Computed values

- lead tin telluride (Pb6SnTe7) [R-3m]: PET-MAD-S 1.6 (machine-learned potential) elastic constant C44 36.35 GPa, νH 0.275, polycrystalline longitudinal sound velocity 2.920 km/s, polycrystalline transverse sound velocity 1.627 km/s, Debye characteristic temperature from elastic data 165.2 K
- YScAl6 [P-6m2]: PET-OMat-S (machine-learned potential) elastic constant C44 59.12 GPa, νH 0.279, polycrystalline longitudinal sound velocity 6.023 km/s, polycrystalline transverse sound velocity 3.334 km/s, Debye characteristic temperature from elastic data 417.1 K
- Hg3Se5TeZn3 [P3m1]: Stillinger-Weber (force field) elastic constant C44 18.27 GPa, νH 0.337, polycrystalline longitudinal sound velocity 3.551 km/s, polycrystalline transverse sound velocity 1.760 km/s, Debye characteristic temperature from elastic data 198.4 K
- Hf-Ta-Mo compound HfTaMo2 [P4/mmm]: PET-OMAD-S (machine-learned potential) elastic constant C44 31.64 GPa, νH 0.396, polycrystalline longitudinal sound velocity 4.065 km/s, polycrystalline transverse sound velocity 1.685 km/s, Debye characteristic temperature from elastic data 220.7 K
- CuAu-ordered AlCuS2: PET-OMAD-S (machine-learned potential) elastic constant C44 44.86 GPa, νH 0.335, polycrystalline longitudinal sound velocity 6.096 km/s, polycrystalline transverse sound velocity 3.039 km/s, Debye characteristic temperature from elastic data 387.2 K
- palladium tin sulfide (PdSnS2) [R-3m]: PET-OMAD-S (machine-learned potential) elastic constant C44 50.55 GPa, νH 0.339, polycrystalline longitudinal sound velocity 4.676 km/s, polycrystalline transverse sound velocity 2.305 km/s, Debye characteristic temperature from elastic data 292.6 K
- scandium nickel arsenide (ScNiAs) [F-43m]: DFT-LDA elastic constant C44 83.86 GPa, νH 0.259, polycrystalline longitudinal sound velocity 6.215 km/s, polycrystalline transverse sound velocity 3.542 km/s, Debye characteristic temperature from elastic data 471.1 K
- TiMo2N [P4/nmm]: PET-OMAD-S (machine-learned potential) elastic constant C44 98.17 GPa, νH 0.306, polycrystalline longitudinal sound velocity 6.910 km/s, polycrystalline transverse sound velocity 3.655 km/s, Debye characteristic temperature from elastic data 524.3 K
- Ti-Pd-Ni-Al compound TiPdNiAl [F-43m]: DFT-LDA elastic constant C44 79.59 GPa, νH 0.387, polycrystalline longitudinal sound velocity 5.788 km/s, polycrystalline transverse sound velocity 2.483 km/s, Debye characteristic temperature from elastic data 352.6 K
- Sc-Ir-Co-Ga compound ScIrCoGa [F-43m]: DFT (PBEsol) elastic constant C44 101.5 GPa, Drude plasma energy ħω_p averaged over directions 2.473 eV, direction-averaged ρλ 43.75 10⁻¹⁶ Ω m², νH 0.299, polycrystalline longitudinal sound velocity 5.280 km/s, polycrystalline transverse sound velocity 2.825 km/s
- Ta2W5 [R-3m]: PET-MAD-S 1.6 (machine-learned potential) elastic constant C44 101.6 GPa, νH 0.285, polycrystalline longitudinal sound velocity 4.320 km/s, polycrystalline transverse sound velocity 2.370 km/s, Debye characteristic temperature from elastic data 309.3 K
- magnesium cadmium zinc oxide (MgCdZnO3) [P3m1]: MACE-MPA-0 (machine-learned potential) elastic constant C44 23.07 GPa, νH 0.363, polycrystalline longitudinal sound velocity 5.367 km/s, polycrystalline transverse sound velocity 2.488 km/s, Debye characteristic temperature from elastic data 348.0 K
- calcium cobalt platinum oxide (CaCoPtO6) [P312]: PET-OMat-S (machine-learned potential) elastic constant C44 42.99 GPa, νH 0.314, polycrystalline longitudinal sound velocity 5.150 km/s, polycrystalline transverse sound velocity 2.684 km/s, Debye characteristic temperature from elastic data 385.7 K
- barium gallium oxide (Ba3Ga2O6) [I4/mmm]: MACE-MPA-0 (machine-learned potential) elastic constant C44 41.93 GPa, νH 0.303, polycrystalline longitudinal sound velocity 5.013 km/s, polycrystalline transverse sound velocity 2.663 km/s, Debye characteristic temperature from elastic data 351.1 K
- NbRhAl2 [P4/mmm]: PET-OMAD-S (machine-learned potential) elastic constant C44 114.5 GPa, νH 0.288, polycrystalline longitudinal sound velocity 6.201 km/s, polycrystalline transverse sound velocity 3.381 km/s, Debye characteristic temperature from elastic data 457.7 K
- AlAs2In4P3 [R3m]: PET-MAD-S 1.6 (machine-learned potential) elastic constant C44 26.60 GPa, νH 0.296, calculated Vickers hardness (empirical relation) 4.569 GPa, polycrystalline longitudinal sound velocity 4.702 km/s, polycrystalline transverse sound velocity 2.533 km/s, Debye characteristic temperature from elastic data 285.4 K
- Zr-Cu-In compound ZrCuIn [P63/mmc]: PET-OMAD-S (machine-learned potential) elastic constant C44 38.24 GPa, νH 0.364, polycrystalline longitudinal sound velocity 4.311 km/s, polycrystalline transverse sound velocity 1.994 km/s, Debye characteristic temperature from elastic data 255.7 K
- thallium indium bismuth sulfide (TlInBi2S4) [R-3m], 1/1 SL: PET-OMat-S (machine-learned potential) elastic constant C44 23.89 GPa, νH 0.312, polycrystalline longitudinal sound velocity 3.222 km/s, polycrystalline transverse sound velocity 1.685 km/s, Debye characteristic temperature from elastic data 186.6 K
- titanium rhodium phosphide (TiRhP) [P-62m]: MACE-MPA-0 (machine-learned potential) elastic constant C44 79.89 GPa, νH 0.315, polycrystalline longitudinal sound velocity 6.122 km/s, polycrystalline transverse sound velocity 3.181 km/s, Debye characteristic temperature from elastic data 441.9 K
- copper mercury titanium selenide (Cu2HgTiSe4) [I-42m]: PET-OMat-S (machine-learned potential) elastic constant C44 19.74 GPa, νH 0.382, polycrystalline longitudinal sound velocity 3.630 km/s, polycrystalline transverse sound velocity 1.588 km/s, Debye characteristic temperature from elastic data 185.0 K
- body-centered cubic V, starting from the R-3m structure: DFT-LDA elastic constant C44 9.37 GPa, energy relative to bcc 0.91 meV/atom, νH 0.442, polycrystalline longitudinal sound velocity 6.000 km/s, polycrystalline transverse sound velocity 1.940 km/s, Debye characteristic temperature from elastic data 283.1 K; vs measured: C44 43 GPa (single crystal, 300 K), Poisson's ratio 0.3617 (298 K, quasi-isotropic), longitudinal speed of sound 6.15 km/s, transverse speed of sound 2.8 km/s, Debye temperature 399 K (0 K, from elastic constants)
- BaBe2PAs [I4mm]: SevenNet-0 (machine-learned potential) (remark: doubtful: it relaxed to a cell whose proportions differ from the given one's by over 8%) elastic constant C44 32.89 GPa, νH 0.288, polycrystalline longitudinal sound velocity 4.720 km/s, polycrystalline transverse sound velocity 2.575 km/s, Debye characteristic temperature from elastic data 321.4 K
- sodium lithium zinc selenide (NaLiZnSe2) [P3m1]: PET-OMat-S (machine-learned potential) elastic constant C44 13.11 GPa, νH 0.265, polycrystalline longitudinal sound velocity 3.809 km/s, polycrystalline transverse sound velocity 2.153 km/s, Debye characteristic temperature from elastic data 255.9 K
- BInP2 [R3m]: PET-OMAD-S (machine-learned potential) elastic constant C44 45.52 GPa, νH 0.284, calculated Vickers hardness (empirical relation) 6.724 GPa, polycrystalline longitudinal sound velocity 5.795 km/s, polycrystalline transverse sound velocity 3.185 km/s, Debye characteristic temperature from elastic data 405.3 K